[LDA] FeHfBC (P4/nmm), +1.5% (001) biaxial strain (remark: not the ground state): density of states within about 0.2 eV of the Fermi level = 0.406 states/eV per atom, spin polarisation near the Fermi level = -46.18 %, largest spin moment on one atom = 1.243 μB